Crystal, Symmetry, Theory, Bulk modulus K [GPa]
MgZrIrCo, F-43m, PBEsol, 169
Zr4Ge2CN, P-3m1, HSE06, 166
SrInClBr2, P21/m, PBEsol, 14
Zn3WN4, I-42m, PET-OMat-S (machine-learned potential), 138
Ti3Rh2Pd, P4/mmm, PBEsol, 194
Cd2Si2P3As, C2, PET-OMAD-S (machine-learned potential), 77
Ca6Bi3IBr2, C2/m, PBEsol, 26
RbHgInF6, P312, PBEsol, 26
Cs2Mg2Si2O7, P-31m, MACE-MPA-0 (machine-learned potential), 100
TiRhCuGa, F-43m, HSE06, 177
BeZn2SeTeS, Cm, PBEsol, 66
Sr2Cu, I4/mcm, PET-MAD-S 1.6 (machine-learned potential), 23
Sr2CaS3, P-3m1, PBEsol, 56
SrCaNCl, P-3m1, PBEsol, 58
NaTlBa2Br6, R3, PET-OMat-S (machine-learned potential), 15
Al6PAs5, C222, PET-MAD-S 1.6 (machine-learned potential), 70